Simulation summary

Q: What does DFT (r2SCAN) give for Fe on Ga's site next to Li on Ga's site in wurtzite GaN in P63mc (charge -2, Cs symmetry, local vibrational mode: the 8th highest of 9, in a phonon gap) (remark: its lab check passed, but had no case like this)?
A: The ν_harm is 420 cm^-1, the vibrational frequency in the harmonic approximation with lithium-6 rather than lithium-7 in the defect centre is 429 cm^-1 and the mode wavenumber in the harmonic approximation (one N 2.05 Å from the defect's Li labelled as ¹⁵N rather than ¹⁴N) is 417 cm^-1.

Task: estimate the HSE06 at r2SCAN's lattice result for Si on In's site next to interstitial H in CuAu-I ordered InGaAs2 in P-4m2 (In and Ga in alternate (001) planes (the real alloy is mostly random), charge 0, Cs symmetry, local vibrational mode: the 2nd highest of 5, a bend or wag of H across its bond to Si).
Answer: harmonic frequency calculated in the 64-atom host supercell with one k-point 898 cm^-1

Task: estimate the r2SCAN+rVV10 result for the band of the symmetric N-C stretch of CH3 bonded to N (mixed with the rock of CH3 bonded to N; the higher in wavenumber of 2 such; 2 modes per cell) at the reacting site after the step N-H* + Hf(NMe2)4 → N-Hf(NMe2)3* + HNMe2 on amorphous Si3N4 with 4.3 NH2 and 4.3 NH per nm² (1.2 nm² cell) (remark: such values missed their lab check in r2SCAN+rVV10; one small patch, and a learned potential made the glass; the product may have lower forms).
Answer: intensity-weighted band centre (harmonic) 972 cm^-1 and harmonic wavenumber after deuteration (H → D) 839 cm^-1

Q: What does r2SCAN+rVV10 give for a gain peak (mostly the bend of CH bonded to two C and Ru) in the infrared difference spectrum (after less before, reacting groups only, field normal to the surface, 20 cm-1 line width) of the step Ru(EtCp)2 → C14H17Ru* + H* (Ru(EtCp)2 dissociates at a C-H bond of an ethyl's CH3) on clean Ir(111) surface (1.0 nm² surface cell) (remark: such values missed their lab check in r2SCAN+rVV10; the product may have lower forms)?
A: The ν̃_harm is 1248 cm^-1.

Q: What does rev-vdW-DF2 give for the band of the rock of CH3 bonded to Si (mixed with the antisymmetric Si-C stretch of CH3 bonded to Si; the 2nd highest in wavenumber of 3 such; 2 modes per cell) at the reacting site after the step SiMe3(NMe2) → SiMe3* + NMe2* on bare β-Ga2O3(010) (1.4 nm² cell) (remark: such values missed their lab check in r2SCAN+rVV10; the product may have lower forms)?
A: The intensity-weighted band centre (harmonic) is 736 cm^-1.

Q: What does rev-vdW-DF2 give for the band of the antisymmetric C-H stretch of CH2 bonded to two C (mixed with the antisymmetric C-H stretch of CH2 bonded to C and Si; antisymmetric C-H stretch of CH3 bonded to C; one mode per cell) at the reacting site after the step O-H* + Si(nPr)Cl3 → O-Si(nPr)Cl2* + HCl on hydroxylated α-Al2O3(0001) (15.3 bridging OH/nm²) (1.4 nm² surface cell) (remark: such values missed their lab check in r2SCAN+rVV10; the product may have lower forms)?
A: The ν̃_harm is 3004 cm^-1.

Q: What does DFT (PBEsol) give for the band of the in-plane vibration of H bonded to three Ru (the 3rd highest in wavenumber of 3 such; 2 modes per cell) at the reacting site after the step SiH2Cl* → SiH2* + Cl* (earlier: SiH2Cl2 dissociates at its bond to Cl) on clean Ru(0001) surface (1.0 nm² surface cell) (remark: such values missed their lab check in r2SCAN+rVV10; two H had left the Si atom beforehand, which the equation doesn't show; the product may have lower forms)?
A: The intensity-weighted band centre (harmonic) is 786 cm^-1.

Q: What does r2SCAN+rVV10 give for the band of the bend of OH bonded to two Hf (the 2nd highest in wavenumber of 4 such; one mode per cell) at the reacting site after the step O-H* + MoO2Cl2 → O-MoO2Cl* + HCl on hydroxylated m-HfO2(001) surface at a bridging OH coverage of 7.6 nm⁻² (1.1 nm² surface cell) (remark: such values missed their lab check in r2SCAN+rVV10; the product may have lower forms)?
A: The ν̃_harm is 1141 cm^-1 and the harmonic wavenumber after deuteration (H → D) is 825 cm^-1.

Task: estimate the RPBE at r2SCAN's lattice result for the (Ca_{Al} + B_{Al}) complex in AlN (charge +1, C1 symmetry, local vibrational mode: the highest of 2, mainly a stretch of N-B).
Answer: ν_harm 1115 cm^-1

Task: estimate the DFT (PBEsol) result for the band of the twist of CH2 bonded to C and N (mixed with the wag of CH2 bonded to C and N; the higher in wavenumber of 2 such; one mode per cell) at the reacting site before the step O-H* + (O)2Hf(NEtMe)2* → (O)3Hf(NEtMe)* + HNEtMe (earlier: Hf(NEtMe)4 binds at O-H and loses NEtMe as HNEtMe, then the grafted group loses NEtMe as HNEtMe to another O-H) on SiO2 (amorphous, surface OH: 4.1 nm⁻²) (1.5 nm² surface cell) (remark: such values missed their lab check in r2SCAN+rVV10; one small patch, and a learned potential made the glass).
Answer: ν̃_harm 1283 cm^-1

Task: estimate the DFT (PBEsol) result for the band of the Mo-S stretch of S bonded to Ge and Mo (one mode per cell) at the reacting site after the step S-H* + MoO2Cl2 → S-MoO2Cl* + HCl on Ge(100)-(2×1) surface made up of H–Ge–Ge–SH dimers with all SH groups on one side of the row (1.3 nm² surface cell) (remark: the product may have lower forms).
Answer: ν̃_harm 443 cm^-1

Task: estimate the DFT (r2SCAN) result for As on Si's site next to P on Si's site in 4H-SiC in P63mc (4H polytype, charge 0, Cs symmetry, local vibrational mode: the highest of 2, mainly a stretch of C-P) (remark: the structure may be metastable in r2SCAN).
Answer: ν_harm 1065 cm^-1 and ω_harm (one ¹²C → ¹³C, 1.68 Å from defect P) 1033 cm^-1

Q: What does RPBE at r2SCAN's lattice give for the (Ti_{In} + C_{O}) complex in c-In2O3 (charge +1, C1 symmetry, local vibrational mode: the 2nd highest of 2) (remark: its lab check passed, but had no case like this)?
A: The ν_harm is 681 cm^-1.

Q: What does DFT (r2SCAN) give for the (P_{Si} + B_{Ge}) complex in zinc-blende SiGe in F-43m, No. 216 (an ordered alloy, charge 0, C3v symmetry, local vibrational mode: the 5th highest of 5, in a phonon gap) (remark: its lab check passed, but had no case like this)?
A: The ν_harm is 272 cm^-1 and the harmonic LVM frequency for ¹⁰B instead of ¹¹B at the defect B site is 273 cm^-1.

Task: estimate the PBEsol at r2SCAN's lattice result for C on O's site next to La on Zr's site in HfZrO4 in Pc (polar orthorhombic phase, Hf and Zr in alternate (001) planes, charge -1, at a 4-fold site of O, C1 symmetry, local vibrational mode: the only one, an asymmetric Hf-C-Zr stretch) (remark: its lab check passed, but had no case like this).
Answer: ν_harm 843 cm^-1

Task: estimate the DFT (r2SCAN) result for the (H_{i} + Ta_{Zr}) complex in baddeleyite (ZrO2) (charge -1, C1 symmetry, local vibrational mode: the 3rd highest of 3).
Answer: ν_harm 987 cm^-1 and harmonic vibrational wavenumber after ¹⁶O → ¹⁸O isotopic substitution of one O atom near the defect 982 cm^-1

Q: What does DFT (PBEsol) give for the band of the C-H stretch of CH3 bonded to three Mo (one mode per cell) at the reacting site before the step Me* → CH2* + H* (earlier: Me is adsorbed alone) on clean Mo(110) surface (1.1 nm² surface cell) (remark: such values missed their lab check in r2SCAN+rVV10)?
A: The ν̃_harm is 2759 cm^-1.

Q: What does RPBE at r2SCAN's lattice give for the (H_{i} + F_{O}) complex in zircon-type ZrSiO4 (charge 0, C1 symmetry, local vibrational mode: the highest of 4, mainly a stretch of Si-H)?
A: The ν_harm is 2283 cm^-1.

Task: estimate the PBEsol at r2SCAN's lattice result for the (V_{Al} + O_{As}) complex in AlAs (charge -2, C3v symmetry, local vibrational mode: the highest of 4, 2-fold degenerate).
Answer: harmonic frequency calculated in the 64-atom host supercell with one k-point 460 cm^-1

Q: What does PBEsol at r2SCAN's lattice give for P on In's site next to a vacancy of In in zinc-blende InP in F-43m (charge -1, Cs symmetry, local vibrational mode: the 3rd highest of 10 found about its light atoms) (remark: further local modes may be missing)?
A: The harmonic frequency calculated in the 64-atom host supercell with one k-point is 358 cm^-1.

Task: estimate the HSE06 at r2SCAN's lattice result for Cu on Ga's site next to interstitial Li in zinc-blende GaAs in F-43m (charge -1, C3v symmetry, local vibrational mode: the 2nd highest of 2, 2-fold degenerate).
Answer: harmonic frequency calculated in the 64-atom host supercell with one k-point 354 cm^-1

Q: What does rev-vdW-DF2 give for the band of the Al-C stretch of CH3 bonded to Al (one mode per cell) at the reacting site before the step AlMe2* → AlMe* + Me* (earlier: AlMe3 monomer dissociates at its bond to Me) on bare amorphous InGaZnO4 (1.2 nm² surface cell) (remark: such values missed their lab check in r2SCAN+rVV10; one small patch, and a learned potential made the glass)?
A: The ν̃_harm is 546 cm^-1.

Task: estimate the r2SCAN+rVV10 result for the band of the C-H stretch of CH3 bonded to two Rh (the lower in wavenumber of 2 such; one mode per cell) at the reacting site before the step Me* + H* → CH4 (earlier: CH4 dissociates at a bond to H) on clean Rh(111) surface (1.0 nm² surface cell) (remark: such values missed their lab check in r2SCAN+rVV10).
Answer: ν̃_harm 2423 cm^-1, anharmonic frequency (Morse estimate) 2288 cm^-1 and harmonic wavenumber after deuteration (H → D) 1766 cm^-1

Q: What does DFT (PBEsol) give for the band of the scissor of SiH2 bonded to Ge and Si (one mode per cell) at the reacting site after the step Si2H6(g) → Si2H5* + H* (at two bonded surface atoms (bare Si and bare Ge)) on otherwise H-passivated (110) surface of Si (1.3 nm² surface cell) (remark: the product may have lower forms)?
A: The ν̃_harm is 858 cm^-1.